First-principles data

| Crystal | System | Theory | Remark | Result |
|---|---|---|---|---|
| amorphous GaZnO_x (Ga/Zn = 1/5) | Ga atom (neighbours O at 1.80, 1.82, 1.83 and 1.93 Å; nearest metal Zn at 3.00 Å; 4.48 Å from the defect) at an O vacancy (charge +1; the missing O was bonded to 5 Zn; nearest metals Zn at 2.2 Å, Zn at 2.2 Å, Zn at 2.3 Å, Zn at 2.4 Å and Zn at 2.7 Å) | r²SCAN | a learned potential made the glass; it may ionize in a larger cell; this form is never the stable one in HSE06 | integrated s spin density within the atom's PAW sphere 0.003 electrons; p-electron spin moment of the atom within its PAW sphere 0.003 electrons; d-orbital spin population in the atom's PAW sphere 0.001 electrons |
| amorphous InGaZnO4 (cooled at 270 K/ps) | Zn atom (neighbours O at 1.88, 1.93, 1.98 and 2.32 Å; nearest metal In at 2.80 Å; 4.78 Å from the defect) at an O vacancy holding one H (charge 0; as H on metal; the missing O was bonded to 2 In and 2 Zn; nearest metals Zn at 1.7 Å, Zn at 1.7 Å, In at 2.7 Å, Ga at 3.0 Å and In at 3.2 Å) | HSE06 on r²SCAN geometries | a learned potential made the glass; the structure isn't a minimum in HSE06; it may ionize in a larger cell; this form is never the stable one in HSE06 | integrated s spin density within the atom's PAW sphere 0.002 electrons; p-electron spin moment of the atom within its PAW sphere 0.017 electrons; d-orbital spin population in the atom's PAW sphere 0.023 electrons |
| amorphous indium gallium zinc oxide with an atomic ratio of In:Ga:Zn = 2:1:2 | Zn atom (neighbours O at 1.94, 1.94, 1.99 and 2.27 Å; H at 1.70 Å; nearest metal In at 3.02 Å; 1.7 Å from the defect) at interstitial H (charge 0; as H on metal; nearest metals Zn at 1.7 Å, Zn at 2.8 Å, Ga at 2.9 Å, In at 3.2 Å and In at 3.3 Å) | HSE06 on r²SCAN geometries | a learned potential made the glass; the structure isn't a minimum in HSE06; this form is never the stable one in HSE06 | integrated s spin density within the atom's PAW sphere 0.002 electrons; p-electron spin moment of the atom within its PAW sphere 0.018 electrons; d-orbital spin population in the atom's PAW sphere 0.073 electrons |
| amorphous GaZnO_x (Ga/Zn = 5/1) | Ga atom (neighbours O at 1.81, 1.87, 1.90 and 1.92 Å; nearest metal Ga at 3.08 Å; 4.01 Å from the defect) at an O vacancy (charge +1; the missing O was bonded to 3 Ga; nearest metals Ga at 1.8 Å, Ga at 1.9 Å, Ga at 2.9 Å, Zn at 3.7 Å and Ga at 3.7 Å) | LAK on r²SCAN geometries | a learned potential made the glass; this form is never the stable one in HSE06 | integrated s spin density within the atom's PAW sphere 0.013 electrons; p-electron spin moment of the atom within its PAW sphere 0.010 electrons; d-orbital spin population in the atom's PAW sphere 0.001 electrons |
| amorphous indium gallium zinc oxide with an atomic ratio of In:Ga:Zn = 1:3:6 | Zn atom (neighbours O at 1.91, 1.93 and 1.98 Å; nearest metal Zn at 2.87 Å; 3.93 Å from the defect) at an O vacancy holding one H (charge 0; as H on metal; the missing O was bonded to 1 Ga and 3 Zn; nearest metals Zn at 1.8 Å, Ga at 1.9 Å, Zn at 2.2 Å, Zn at 2.7 Å and Zn at 3.5 Å) | r²SCAN | a learned potential made the glass; it may ionize in a larger cell; this form is never the stable one in HSE06 | integrated s spin density within the atom's PAW sphere 0.015 electrons; p-electron spin moment of the atom within its PAW sphere 0.015 electrons; d-orbital spin population in the atom's PAW sphere 0.010 electrons |
| amorphous In-Ga-Zn oxide (In:Ga:Zn = 2:3:1) | O atom (neighbours Ga at 1.92 Å (which has 5 O), In at 2.10 Å (3 O), In at 2.25 Å (5 O); 2.56 Å from the defect) at an O vacancy (charge +1; the missing O was bonded to 3 In; nearest metals In at 1.7 Å, In at 2.2 Å, In at 2.3 Å, Ga at 3.1 Å and Zn at 3.4 Å) | r²SCAN | a learned potential made the glass; this form is never the stable one in HSE06 | integrated s spin density within the atom's PAW sphere 0.008 electrons; p-electron spin moment of the atom within its PAW sphere 0.094 electrons |
| amorphous indium gallium zinc oxide with an atomic ratio of In:Ga:Zn = 3:1:2 | Ga atom (neighbours O at 1.80, 1.85 and 1.87 Å; nearest metal Zn at 2.78 Å; 1.67 Å from the defect) with the most spin in its sphere at an O vacancy (charge +1; the missing O was bonded to 2 In and 1 Ga; nearest metals Ga at 1.7 Å, In at 2.2 Å, In at 2.4 Å, Ga at 3.2 Å and Zn at 3.4 Å) | LAK on r²SCAN geometries | a learned potential made the glass; it may ionize in a larger cell; this form is never the stable one in HSE06 | integrated s spin density within the atom's PAW sphere 0.066 electrons; p-electron spin moment of the atom within its PAW sphere 0.088 electrons; d-orbital spin population in the atom's PAW sphere 0.011 electrons |
| amorphous In-Ga-Zn oxide (In:Ga:Zn = 1:4:1) | In atom (neighbours O at 2.07, 2.11, 2.16, 2.25 and 2.37 Å; nearest metal Zn at 3.15 Å; 6.42 Å from the defect) at an O vacancy holding one H (charge 0; as H on metal; the missing O was bonded to 3 Ga; nearest metals Ga at 1.8 Å, Ga at 2.0 Å, Ga at 2.3 Å, In at 2.9 Å and Zn at 3.1 Å) | r²SCAN | a learned potential made the glass; the structure isn't a minimum in HSE06; this form is never the stable one in HSE06 | integrated s spin density within the atom's PAW sphere 0.002 electrons; p-electron spin moment of the atom within its PAW sphere 0.001 electrons; d-orbital spin population in the atom's PAW sphere 0.001 electrons |
| amorphous InGaO_x (In/Ga = 1/1) | In atom (neighbours O at 2.13, 2.13, 2.21, 2.21 and 2.30 Å; nearest metal Ga at 3.12 Å; 4.55 Å from the defect) at an O vacancy (charge +1; the missing O was bonded to 3 Ga; nearest metals Ga at 1.8 Å, Ga at 2.5 Å, Ga at 2.7 Å, In at 3.0 Å and Ga at 3.3 Å) | HSE06 on r²SCAN geometries | a learned potential made the glass; it may ionize in a larger cell; this form is never the stable one in HSE06 | integrated s spin density within the atom's PAW sphere 0.004 electrons; p-electron spin moment of the atom within its PAW sphere 0.001 electrons; d-orbital spin population in the atom's PAW sphere 0.000 electrons |
| amorphous InGaO_x (In/Ga = 3/1) | In atom (neighbours O at 2.17, 2.24, 2.24, 2.24 and 2.31 Å; nearest metal Ga at 2.96 Å; 1.95 Å from the defect) with the most spin in its sphere at an O vacancy holding one H (charge 0; as H on metal; the missing O was bonded to 4 In; nearest metals In at 1.9 Å, In at 2.0 Å, In at 2.4 Å, In at 3.8 Å and In at 3.8 Å) | r²SCAN | a learned potential made the glass; it may ionize in a larger cell; this form is never the stable one in HSE06 | integrated s spin density within the atom's PAW sphere 0.125 electrons; p-electron spin moment of the atom within its PAW sphere 0.057 electrons; d-orbital spin population in the atom's PAW sphere 0.005 electrons |
| amorphous InZnO_x (In/Zn = 1/3) | Zn atom (neighbours O at 1.91, 1.92 and 2.01 Å; nearest metal Zn at 3.01 Å; 2.0 Å from the defect) at an O vacancy (charge +1; the missing O was bonded to 1 In and 3 Zn; nearest metals Zn at 1.8 Å, Zn at 2.0 Å, Zn at 2.4 Å, In at 2.6 Å and Zn at 3.1 Å) | r²SCAN | a learned potential made the glass; it may ionize in a larger cell; this form is never the stable one in HSE06 | integrated s spin density within the atom's PAW sphere 0.029 electrons; p-electron spin moment of the atom within its PAW sphere 0.034 electrons; d-orbital spin population in the atom's PAW sphere 0.008 electrons |
| a-In<sub>2</sub>O<sub>3</sub> | In atom (neighbours O at 2.06, 2.08, 2.11 and 2.16 Å; nearest metal In at 3.32 Å; 4.98 Å from the defect) at an O vacancy (charge +1; the missing O was bonded to 4 In; nearest metals In at 2.0 Å, In at 2.2 Å, In at 2.3 Å, In at 2.7 Å and In at 3.4 Å) | HSE06 on r²SCAN geometries | a learned potential made the glass; it may ionize in a larger cell; this form is never the stable one in HSE06 | integrated s spin density within the atom's PAW sphere 0.005 electrons; p-electron spin moment of the atom within its PAW sphere 0.002 electrons; d-orbital spin population in the atom's PAW sphere 0.000 electrons |
| amorphous indium gallium zinc oxide with an atomic ratio of In:Ga:Zn = 4:1:1 | Ga atom (neighbours O at 1.80, 1.86 and 1.87 Å; nearest metal Zn at 3.00 Å; 2.33 Å from the defect) with the most spin in its sphere at an O vacancy holding one H (charge 0; as H on metal; the missing O was bonded to 2 In, 1 Ga and 1 Zn; nearest metals Zn at 2.0 Å, In at 2.3 Å, In at 2.3 Å, Ga at 2.3 Å and Ga at 3.3 Å) | LAK on r²SCAN geometries | a learned potential made the glass; it may ionize in a larger cell; this form is never the stable one in HSE06 | integrated s spin density within the atom's PAW sphere 0.053 electrons; p-electron spin moment of the atom within its PAW sphere 0.065 electrons; d-orbital spin population in the atom's PAW sphere 0.011 electrons |
| amorphous In-Zn oxide (In:Zn = 1:2) | O atom (neighbours Zn at 1.89 Å (which has 2 O), Zn at 1.99 Å (4 O), Zn at 2.06 Å (4 O), In at 2.11 Å (5 O); 2.77 Å from the defect) at an O vacancy holding one H (charge 0; as H on metal; the missing O was bonded to 1 In and 3 Zn; nearest metals Zn at 2.0 Å, Zn at 2.2 Å, Zn at 2.3 Å, In at 2.4 Å and Zn at 2.7 Å) | r²SCAN | a learned potential made the glass; it may ionize in a larger cell; this form is never the stable one in HSE06 | integrated s spin density within the atom's PAW sphere 0.007 electrons; p-electron spin moment of the atom within its PAW sphere 0.073 electrons |
| amorphous In-Ga-Zn oxide (In:Ga:Zn = 3:1:1) | H atom (neighbours Zn at 1.82 Å (which has 3 O), Zn at 1.98 Å (4 O); nearest O at 2.49 and 2.70 Å) with the most spin in its sphere at an O vacancy holding two H (charge +1; as two H on metals; the missing O was bonded to 1 In and 3 Zn; nearest metals Zn at 2.0 Å, Zn at 2.1 Å, In at 2.2 Å, Zn at 2.8 Å and Zn at 3.3 Å) | r²SCAN | a learned potential made the glass; the structure isn't a minimum in HSE06; this form is never the stable one in HSE06 | integrated s spin density within the atom's PAW sphere 0.152 electrons |
| amorphous In-Ga oxide (In:Ga = 1:5) | Ga atom (neighbours O at 1.77, 1.84 and 1.93 Å; nearest metal Ga at 2.82 Å; 1.97 Å from the defect) with the most spin in its sphere at an O vacancy (charge +1; the missing O was bonded to 1 In and 2 Ga; nearest metals Ga at 1.5 Å, Ga at 2.0 Å, In at 2.5 Å, Ga at 3.3 Å and Ga at 3.6 Å) | r²SCAN | a learned potential made the glass; this form is never the stable one in HSE06 | integrated s spin density within the atom's PAW sphere 0.066 electrons; p-electron spin moment of the atom within its PAW sphere 0.093 electrons; d-orbital spin population in the atom's PAW sphere 0.011 electrons |